{"compound": "Zn4CdO5", "space_group": "Cm, No. 8", "system": "neutral vacancy on the Zn sublattice (VZn) (site 3 of 4), 30-atom supercell, referenced to the pure elements", "method": "DFT (PBE)", "defect formation enthalpy ΔHf [eV]": 5.43}
{"compound": "LiSiNO", "space_group": "Pca2_1, No. 29", "system": "neutral interstitial Li (Li_i), 32-atom supercell, referenced to the pure elements", "method": "PW91", "remark": "doubtful: it includes the strain energy of another functional's geometry", "defect formation enthalpy ΔHf [eV]": 2.67}
{"compound": "PbCdTi2", "space_group": "I4/mmm, No. 139", "system": "neutral interstitial Cd (Cd_i), 32-atom supercell, referenced to the pure elements", "method": "SevenNet-l3i5 (machine-learned potential)", "defect formation enthalpy ΔHf [eV]": 3.23}
{"compound": "InKTe2", "space_group": "I4/mcm, No. 140", "system": "neutral vacancy on the Te sublattice (VTe), 32-atom supercell, referenced to the pure elements", "method": "DFT (PBEsol)", "defect formation enthalpy ΔHf [eV]": 1.77}
{"compound": "SnSiGe2", "space_group": "P3m1, No. 156", "system": "neutral interstitial Si (Si_i), 36-atom supercell, referenced to the pure elements", "method": "DFT-LDA", "remark": "doubtful: it includes the strain energy of another functional's geometry", "defect formation enthalpy ΔHf [eV]": 2.32}
{"compound": "Ge2Si5C", "space_group": "Pmm2, No. 25", "system": "neutral vacancy on the Si sublattice (VSi) (site 3 of 3), 32-atom supercell, referenced to the pure elements", "method": "DFT (PBE)", "remark": "doubtful: it includes the strain energy of another functional's geometry", "defect formation enthalpy ΔHf [eV]": 2.18}
{"compound": "TiFe", "space_group": "Pm-3m, No. 221", "system": "neutral vacancy on the Ti sublattice (VTi), 32-atom supercell, Ti-rich conditions", "method": "DFT (PBEsol)", "defect formation enthalpy ΔHf [eV]": 4.10}
{"compound": "Zr3HfO8", "space_group": "Amm2, No. 38", "system": "neutral vacancy on the O sublattice (VO) (site 4 of 6), 24-atom supercell, referenced to the pure elements", "method": "WC", "remark": "doubtful: it includes the strain energy of another functional's geometry", "defect formation enthalpy ΔHf [eV]": 6.36}
{"compound": "NaAlSi", "space_group": "Cmme", "system": "neutral Na vacancy, under -1% of biaxial strain in the (110) plane, 24-atom cell, from the pure elements", "method": "DFT (PBE)", "defect formation enthalpy ΔHf [eV]": 0.98}
{"compound": "FeB-type titanium monosilicide", "space_group": "Pnma, No. 62", "system": "neutral vacancy on the Si sublattice (VSi), 32-atom supercell, Si-rich conditions", "method": "SevenNet-0 (machine-learned potential)", "defect formation enthalpy ΔHf [eV]": 1.79}
{"compound": "Ge5Si3", "space_group": "P3m1, No. 156", "system": "neutral vacancy on the Ge sublattice (VGe) (site 4 of 5), 32-atom supercell, Ge-rich conditions", "method": "DFT (PBEsol)", "remark": "doubtful", "defect formation enthalpy ΔHf [eV]": 2.26}
{"compound": "Al5PAs3Sb", "space_group": "P1, No. 1", "system": "neutral interstitial Al (Al_i), 30-atom supercell, referenced to the pure elements", "method": "r2SCAN meta-GGA", "defect formation enthalpy ΔHf [eV]": 3.48}
{"compound": "SiGe", "space_group": "R3m", "system": "neutral Ge vacancy (next to 4 Si), 32-atom cell, Ge-rich", "method": "DFT (PBEsol)", "remark": "doubtful: it includes the strain energy of another functional's geometry", "defect formation enthalpy ΔHf [eV]": 3.23}
{"compound": "β-niobium subnitride", "system": "neutral vacancy on the N sublattice (VN) (site 1 of 2), 27-atom supercell, Nb-rich conditions", "method": "DFT (PBE)", "remark": "doubtful: it includes the strain energy of another functional's geometry", "defect formation enthalpy ΔHf [eV]": 0.41}
{"compound": "SnGe", "space_group": "R-3m, No. 166", "system": "neutral antisite Sn on the Ge sublattice (SnGe), 28-atom supercell, Sn-rich conditions", "method": "SevenNet-0 (machine-learned potential)", "defect formation enthalpy ΔHf [eV]": 0.13}
{"compound": "In3Ni2", "space_group": "P-3m1, No. 164", "system": "neutral antisite In on the Ni sublattice (InNi), 30-atom supercell, Ni-rich conditions", "method": "DFT-LDA", "remark": "doubtful", "defect formation enthalpy ΔHf [eV]": 2.20}
{"compound": "ZnMgO2", "space_group": "Cm, No. 8", "system": "neutral vacancy on the O sublattice (VO) (next to 1 Mg and 3 Zn), 32-atom supercell at +3% equibiaxial strain parallel to (11-20), pure elements as reservoirs", "method": "DFT (PBEsol)", "defect formation enthalpy ΔHf [eV]": 4.36}
{"compound": "ZnCd5SSe5", "space_group": "Pm, No. 6", "system": "neutral vacancy on the Se sublattice (VSe) (site 4 of 5), 24-atom supercell, referenced to the pure elements", "method": "PBE+D3(BJ)", "remark": "doubtful: it includes the strain energy of another functional's geometry", "defect formation enthalpy ΔHf [eV]": 2.86}
{"compound": "Hf8C5", "space_group": "R-3m, No. 166", "system": "neutral vacancy on the C sublattice (VC) (site 3 of 3), 26-atom supercell, C-rich conditions", "method": "r2SCAN meta-GGA", "defect formation enthalpy ΔHf [eV]": 2.58}
{"compound": "AlMgB4", "space_group": "Immm, No. 71", "system": "neutral vacancy on the Al sublattice (VAl), 24-atom supercell, referenced to the pure elements", "method": "SevenNet-0 (machine-learned potential)", "defect formation enthalpy ΔHf [eV]": 1.15}
{"compound": "Si2CGe", "space_group": "Pm, No. 6", "system": "neutral vacancy on the C sublattice (VC) (next to 3 Ge and 1 Si), 32-atom supercell, referenced to the pure elements", "method": "DFT (PBEsol)", "defect formation enthalpy ΔHf [eV]": -0.14}
{"compound": "AgMg", "space_group": "P3m1, No. 156", "system": "neutral vacancy on the Mg sublattice (VMg) (site 2 of 6), 48-atom supercell, Mg-rich conditions", "method": "DFT (PBEsol)", "remark": "doubtful", "defect formation enthalpy ΔHf [eV]": 0.92}
{"compound": "Mo", "space_group": "Im-3m", "system": "neutral Mo vacancy, 32-atom cell, from the pure elements", "method": "DFT (PBEsol)", "remark": "doubtful", "defect formation enthalpy ΔHf [eV]": 3.00, "measured": "Mo (bcc, Im-3m): vacancy formation energy 3.2 eV (monovacancy, quenching)"}
{"compound": "Cd6SSe5", "space_group": "Cm, No. 8", "system": "neutral vacancy on the Cd sublattice (VCd) (site 4 of 6), 24-atom supercell, referenced to the pure elements", "method": "r²SCAN+rVV10", "remark": "doubtful: it includes the strain energy of another functional's geometry", "defect formation enthalpy ΔHf [eV]": 3.99}
{"compound": "NiMoP", "space_group": "P-62m, No. 189", "system": "neutral vacancy on the Mo sublattice (VMo), 27-atom supercell, referenced to the pure elements", "method": "DFT (PBEsol)", "defect formation enthalpy ΔHf [eV]": 0.77}
{"compound": "Ni2CoSi6", "space_group": "Immm, No. 71", "system": "neutral interstitial Ni (Ni_i), 36-atom supercell, referenced to the pure elements", "method": "DFT (PBEsol)", "defect formation enthalpy ΔHf [eV]": 0.60}
{"compound": "CaSrC2O6", "space_group": "Pmc2_1, No. 26", "system": "neutral vacancy on the Ca sublattice (VCa), 40-atom supercell, referenced to the pure elements", "method": "DFT (PBE)", "defect formation enthalpy ΔHf [eV]": 8.83}
{"compound": "TaHfN2", "space_group": "Amm2, No. 38", "system": "neutral vacancy on the N sublattice (VN) (site 1 of 2), 36-atom supercell, referenced to the pure elements", "method": "DFT (PBEsol)", "defect formation enthalpy ΔHf [eV]": 3.10}
{"compound": "HgCd3S3Se", "space_group": "P3m1, No. 156", "system": "neutral interstitial Se (Se_i), 32-atom supercell, referenced to the pure elements", "method": "r2SCAN meta-GGA", "defect formation enthalpy ΔHf [eV]": 1.43}
{"compound": "NbTaN2", "space_group": "P-6m2, No. 187", "system": "neutral antisite Nb on the Ta sublattice (NbTa), 36-atom supercell, referenced to the pure elements", "method": "DFT-LDA", "remark": "doubtful: it includes the strain energy of another functional's geometry", "defect formation enthalpy ΔHf [eV]": 0.05}
{"compound": "HfMg", "space_group": "R-3m, No. 166", "system": "neutral vacancy on the Hf sublattice (VHf), 32-atom supercell, Hf-rich conditions", "method": "LAK", "remark": "doubtful: it includes the strain energy of another functional's geometry", "defect formation enthalpy ΔHf [eV]": 2.00}
{"compound": "Pt2GeSi", "space_group": "P4mm, No. 99", "system": "neutral antisite Pt on the Ge sublattice (PtGe), 32-atom supercell, referenced to the pure elements", "method": "MACE-MPA-0 (machine-learned potential)", "defect formation enthalpy ΔHf [eV]": 0.82}